Computed values

[DFT-r2SCAN] Nb at the Σ13 (431)[-111] symmetric tilt grain boundary in bcc Mo, substituting on the most compressed Mo site, one solute atom per 1.01 nm² (remark: this method missed its lab check): dopant or impurity segregation energy, bulk Mo substitutional site as zero (negative if trapped) = 0.40 eV